{"formula": "Pb₂SeSO₆", "sg": "Pm", "case": "+1% (010) biaxial strain", "xc": "SevenNet-0 (machine-learned potential)", "elastic strain energy [meV/atom]": 0.761, "half-trace of the in-plane stress tensor (compression negative) [GPa]": 0.723}